First-principles data

Q: What does PET-OMat-S (machine-learned potential) give for Hf$_{2}$ZrVN$_{4}$ (space group #99) (remark: not the ground state)?
A: The volume is 11.3 Å³/atom.

Q: What does r²SCAN+D3(BJ) give for InBiCl$_{6}$ (space group #149)?
A: The calculated band gap is 3.75 eV.

Q: What does DFT (LDA) give for CuBS$_{2}$ (space group #122) (+1% biaxial strain in the (110) plane)?
A: The volume is 13.7 Å³/atom.

Q: What does DFT-PBEsol give for Hf$_{2}$FeCoAl$_{8}$ (space group #139)?
A: The bulk modulus is 123 GPa.

Task: estimate the DFT-HSE06 result for TaTi2N3 (space group P31m).
Answer: density of states within about 0.4 eV of the Fermi level 0.499 states/eV per atom

Task: estimate the DFT-HSE06 result for MgPbZnSnTe$_{4}$ (space group #10).
Answer: calculated band gap 0.00 eV

Task: estimate the vdW-DF3-opt2 result for VCr3B2 (space group Fmm2).
Answer: density of states within about 0.2 eV of the Fermi level 0.821 states/eV per atom

Task: estimate the MS0 result for WTaMoRu (space group #99).
Answer: density of states within about 0.2 eV of the Fermi level 0.586 states/eV per atom and mean Fermi velocity 4.069 10⁵ m/s

Task: estimate the PET-OMat-S (machine-learned potential) result for NiAu$_{2}$Si (space group #119).
Answer: formation energy 0.07 eV/atom

Task: estimate the DFT-HSE06 result for KGdTe$_{2}$ (space group #166) (+0.8% uniaxial strain along [0001]).
Answer: calculated band gap 1.73 eV

Q: What does DFT-r2SCAN give for Ge$_{3}$Si$_{2}$C (space group #119)?
A: The density of states within about 0.2 eV of the Fermi level is 0.024 states/eV per atom.

Q: What does DFT-PBEsol give for AgSnGaF$_{6}$ (space group #149) (at 10 GPa)?
A: The lowest optical phonon at the zone centre (negative if imaginary) is -106.7 cm⁻¹, the mean electronic relative permittivity is 3.478 and the long-wavelength refractive index (mean over directions) is 1.865.

Q: What does DFT-r2SCAN give for SrCu$_{2}$O$_{2}$ (space group #141) (-1% uniaxial strain along [001])?
A: The static dielectric constant is 14.3.

Task: estimate the r²SCAN+SOC result for wurtzite-derived Mg$_{2}$SbN$_{3}$ (space group #36) (remark: doubtful: it includes the strain energy of another functional's geometry).
Answer: formation energy -0.52 eV/atom

Q: What does DFT (LDA) give for Ni$_{2}$CuIn$_{3}$ (space group #164)?
A: The density of states within about 0.2 eV of the Fermi level is 0.304 states/eV per atom.

Q: What does DFT-r2SCAN give for Be$_{3}$HgTe$_{4}$ (space group #215) (+3% biaxial strain in the (110) plane)?
A: The density is 5.741 g/cm³, the mean distance to the nearest neighbour is 2.538 Å, the shortest distance from Hg to its first shell of neighbours is 2.782 Å, the longest distance from Hg to its first shell of neighbours is 2.787 Å and the strain normal to the (110) plane is -1.778 %.

Q: What does mBEEF give for ordered Cs$_{0.5}$K$_{0.5}$NaTe (space group #99) (+2.4% biaxial strain in the (110) plane, other dimensions held)?
A: The energy relative to the unstrained cell is 4.077 meV/atom and the mean in-plane stress, positive in tension is 0.759 GPa.

Task: estimate the DFT-PBEsol result for Ta$_{2}$MoPd (space group #123).
Answer: calculated band gap 0.00 eV

Task: estimate the SOGGA result for ZnPdCu$_{2}$ (space group #123).
Answer: density of states within about 0.4 eV of the Fermi level 0.229 states/eV per atom and highest zone-centre vibration of the computed cell 259.5 cm⁻¹

Q: What does DFT-PBEsol give for LiZrIrPb (space group #216)?
A: The elastic constant C44 is 85.16 GPa, the Poisson's ratio (Hill average) is 0.305, the longitudinal speed of sound in a polycrystal is 4.308 km/s, the transverse speed of sound in a polycrystal is 2.281 km/s and the elastic Debye temperature is 294.3 K.

Task: estimate the MACE-MPA-0 (machine-learned potential) result for CsOsF$_{6}$ (space group #166) (remark: without LO-TO splitting).
Answer: highest zone-center phonon 637 cm-1

Q: What does PET-OMAD-S (machine-learned potential) give for Ca$_{3}$AlO (space group #221) (remark: without LO-TO splitting)?
A: The highest zone-center phonon is 279 cm-1.

Task: estimate the DFT-r2SCAN result for Mg$_{2}$V$_{3}$O$_{8}$ (space group #186) (on the lattice of Mg2Mo3O8).
Answer: largest spin moment on one atom 0.874 μB

Q: What does DFT-PBEsol give for CaVZnF$_{6}$ (space group #149) (+1.2% biaxial strain in the (0001) plane) (remark: without LO-TO splitting)?
A: The highest zone-center phonon is 436 cm-1.